At the GGA-PBEsol level, FeGeO3 clinopyroxene (C2/c) shows a density of states within about 0.4 eV of the Fermi level of 0.190 states/eV per atom, a spin polarisation near the Fermi level of -95.10 % and a largest spin moment on one atom of 3.450 μB. At the MS-PBEl level, a (100)-oriented surface of Mg8Bi intermetallic (I4/mmm) (14.6 Å thick film) (remark: doubtful: it includes the strain energy of another functional's geometry) shows a surface energy of 0.7 J/m². At the LDA level, a (101)-oriented surface of Zr5Ru4Cu intermetallic (P4/mmm) (12.6 Å thick film) shows a density of states within about 0.2 eV of the Fermi level of 0.665 states/eV per atom. At the r²SCAN level, a neutral arsenic-site vacancy (site 8 of 8) in ordered Ga0.875Al0.125As (Cm) (pure-element reservoirs, 48-atom supercell) (remark: doubtful: it includes the strain energy of another functional's geometry) shows a formation energy of 3.7 eV. According to GGA-PBEsol, a (001)-oriented surface of Ru5Pt4 intermetallic (I4/mmm) (3.8 Å thick film) has a work function of 5.5 eV. According to optB88-vdW, a neutral selenium-site vacancy (site 2 of 4) in a sheet of TiHf2Se4Te2 (cell size N_atoms = 27) (remark: doubtful) has a work function of 5.0 eV. According to r²SCAN, HfNb2CN2 (I4mm) has a formation energy of -1.3 eV per atom. According to HISS, Mn2FeGe (manganese iron germanide) (F-43m) has a magnetic moment of 2.3 μB per atom.